According to r2SCAN+rVV10, Cs6SiS4 (space group P63mc, No. 186) has a shear modulus of 8 GPa and a Young's modulus of 19 GPa. At the phonons alone in r2SCAN, at 300 K level, DyZrSn (space group P4/nmm) shows a mean free path of electrons at 300 K in r2SCAN of 4.7 nm. According to r²SCAN, magnesium chromate(VI) (MgCrO4) (space group Cmcm, No. 63) has a bulk modulus of 72 GPa. According to r²SCAN, ZnRh2Sr2 (space group Immm, No. 71) has a bulk modulus of 67 GPa. At the r²SCAN level, Sn3Cd6Ba2(20-21) (space group P-62m, No. 189) shows a work function of 3.50 eV. At the MPB, on r2SCAN with the gap of HSE06 level, NaNbO3 (space group R3c) shows a shortest wavelength at which a waveguide's dispersion is anomalous of 675 nm. At the r²SCAN level, gamma-indium(II) selenide shows a calculated Kane energy of the transition across the least direct gap of 3.05 eV. According to linear response in r2SCAN, NbZrB4 (space group P6/mmm, No. 191) has an electron-phonon coupling λ of 0.37. At the r²SCAN level, Sc3Se2S2(201) (space group C2/m, No. 12) shows a surface energy of 0.57 J/m2. According to PBEsol, from the optical spectrum, Be2Co3Lu (space group P6/mmm, No. 191) (wavelength: 633, thickness: 10) has a plasma energy of the free electrons of 4.42 eV. At the HSE06 level, Mg2Ge2AsP3 (space group C2, No. 5) shows a formation energy of -0.37 eV/atom. According to r²SCAN, Hf3C2O (space group C2/m, No. 12) has a root-mean-square Fermi velocity of 6.27 10⁵ m/s, a plasma frequency along a of 3.89 eV, a plasma frequency along b of 5.60 eV and a plasma frequency along c of 3.90 eV. At the r2SCAN+rVV10 level, BeAl2SiN4 (space group I-42m) shows a bulk modulus of 221 GPa. According to r²SCAN, Al15Mg2La2(0001) (space group R-3m, No. 166) has a surface energy of 0.86 J/m2. According to r²SCAN, Mo2TaTi2 (space group R-3m, No. 166) (remark: the magnetic order is undecided) has a largest atomic moment of 0.10 μB, a magnetisation of 0.04 T, a size of the spin polarisation at Fermi level of 3 % and a lead of parallel spins over the best other order of 0.0 meV per magnetic atom. According to linear response in r2SCAN, Sc5SeS4 (space group R-3m, No. 166) has an electron-phonon coupling λ in r2SCAN, with any correction for spin-orbit coupling of 0.84. According to r²SCAN, Tl9Pd2Rb (space group P6/mmm, No. 191) has a magnetic moment of 0.00 μB/atom. At the r2SCAN+rVV10 level, the (011) surface of RbHf2Se6 (space group Immm) shows a work function of 5.50 eV. At the r²SCAN level, ZnMn2N (space group Cmcm, No. 63) shows a formation energy of -0.39 eV/atom. According to r²SCAN, In3Pt4Sr2(021) (space group Cmce, No. 64) (remark: perhaps lowered by a distortion) has a surface energy of 0.88 J/m2. According to r²SCAN, Mn3Rb2Te4 (space group Ibam, No. 72) has a volume of 34.0 Å³/atom. At the HSE06 level, Ga2PbO4 (space group Ama2, No. 40) (temperature: 300) shows a lattice thermal conductivity along c at 300 K by the Boltzmann equation in HSE06 of 0.85 W/(m K). At the optB86b-vdW level, ilmenite sodium metaantimonate (space group R-3, No. 148) shows a magnetic moment of 0.00 μB/atom. According to r²SCAN, the (010) surface of Y3Pt4Ge6 (space group P21/m) has a surface energy of 1.18 J/m2. According to r²SCAN, CoHoGe3 (space group Cmmm, No. 65) has a formation energy of -0.50 eV/atom. According to r2SCANh, BiLaCaSrO6 (space group Pc, No. 7) has a volume of 14.8 Å³/atom. At the r²SCAN level, the (001) surface of MnFe4 (space group Fmmm) shows a surface energy of 2.12 J/m2. According to phonons at Γ and the response to a field (r2SCAN+rVV10), ScBi3Se6 (space group P21/m, No. 11) has a static permittivity, as AMSET was given it of 45.0 and a polar phonon's effective energy of 18 meV. According to HSE06, Nb2Ca4O9 (space group P21/c, No. 14) has a formation energy of -3.06 eV/atom. At the HSE06 level, TaBr4Cl (space group P-1, No. 2) shows a calculated band gap of 3.10 eV. According to HSE06, on the structure from r2SCAN+U+rVV10, wolframite-type manganese(II) molybdate (space group P2/c, No. 13) has an electronic permittivity of 5.73. At the revTPSS level, platinum manganese (MnPt) (space group P4/mmm, No. 123) shows a formation energy of -0.51 eV/atom.